Al1 Sn3 Sr1 in I4mm | rVV10 | density of states N(E) averaged over approximately E<sub>F</sub> ± 0.2 eV: 0.396 states/eV per atom
Ge2 Ni2 Sr1 in I4/mmm | DFT-r2SCAN | phonon-limited basal-plane resistivity at 300 K: 42.84 μΩ·cm | ρ<sub>ph</sub>(300 K) along c: 42.63 μΩ·cm | electron-phonon coupling parameter: 0.904 | electron mean free path λ (300 K): 3.144 nm
Mg2AsP7 in P1 | TASK | theoretical minimum direct band gap: 1.143 eV
Au1 La1 Pt1 Zn1 in R3m | vdW-DF-C09 (remark: doubtful: it includes the strain energy of another functional's geometry) | ΔH<sub>f</sub>: -0.74 eV atom⁻¹
Ag2 Ge1 S2 Se2 Zn1 in Fmm2 | DFT-r2SCAN | lowest zone-center optical phonon frequency (negative if imaginary): 37.23 cm⁻¹
As4 Ba1 Mg2 Sr3 in Cm, [001] axis strained uniaxially by +0.75% | DFT-r2SCAN | theoretical minimum direct band gap: 1.467 eV
In3GaPSb3 in Pm, +3% shear strain between [001] and [010] | DFT-r2SCAN (remark: without LO-TO splitting) | top zone-centre optical mode: 284 cm⁻¹
CdZn3Te3Se in Pmm2 | DFT-HSE06 | V/N: 28.9 Å3/atom